{"formula": "Tl2InN3O6", "sg": "C2", "xc": "rSCAN", "calculated band gap [eV]": 1.4}
{"formula": "NbSeTe", "sg": "R3m", "case": "sheet, number of layers: 3", "xc": "HSE06+D3(BJ)", "calculated band gap [eV]": 0.0}
{"formula": "Pd2AuSn4", "sg": "R-3m", "case": "(10-11) surface, slab thickness = 11.2 Å", "xc": "DFT-PBEsol", "calculated band gap [eV]": 0.0}
{"formula": "Au2SbTe", "sg": "R-3m", "case": "(11-20) surface, slab thickness = 8.1 Å", "xc": "DFT-HSE06", "calculated band gap [eV]": 0.0}
{"formula": "Cu2SiS3", "case": "(010) film, about 11 Å thick (on the ordered crystal's own axes), with O for the outermost S", "xc": "HSEsol", "calculated band gap [eV]": 1.4}
{"formula": "Zr2TiCo6P6", "sg": "Fmmm", "xc": "optPBE-vdW", "calculated band gap [eV]": 0.0}
{"formula": "NdRuAsO", "sg": "P4/nmm", "case": "(100) surface, slab thickness = 4.0 Å", "xc": "DFT-PBEsol", "calculated band gap [eV]": 0.0}
{"formula": "Ca5Zn4Ga", "sg": "P4/mmm", "case": "(101) surface, slab thickness = 3.5 Å", "xc": "DFT-r2SCAN", "calculated band gap [eV]": 0.0}
{"formula": "TlCNS", "sg": "Pbcm", "case": "(010) surface, slab thickness = 13.3 Å", "xc": "DFT-HSE06", "calculated band gap [eV]": 2.9}
{"formula": "NaH3O2", "sg": "Pbca", "xc": "rVV10", "remark": "doubtful: it relaxed to a cell whose proportions differ from the given one's by over 8%", "calculated band gap [eV]": 4.0}
{"formula": "AgPbI3", "sg": "Cmc21", "case": "sheet, number of layers: 2", "xc": "HSE06+D3(BJ)", "calculated band gap [eV]": 3.2}
{"formula": "HfTaV2Ge2", "sg": "Cmcm", "xc": "DFT-r2SCAN", "calculated band gap [eV]": 0.0}
{"formula": "Ta4Rh", "sg": "I4/m", "case": "(110) surface, slab thickness = 10.1 Å", "xc": "DFT-HSE06", "calculated band gap [eV]": 0.0}
{"formula": "ordered K0.5Li0.5CuCl2", "sg": "I222", "case": "(001) surface, slab thickness = 4.0 Å", "xc": "HISS", "calculated band gap [eV]": 5.0}
{"formula": "MoPt3Pd3", "sg": "P63/m", "case": "(0001) surface, slab thickness = 6.7 Å", "xc": "vdW-DF-cx", "calculated band gap [eV]": 0.0}
{"formula": "YScIrNi", "sg": "F-43m", "case": "(110) surface, 6.9 Å film", "xc": "DFT-HSE06", "calculated band gap [eV]": 0.0}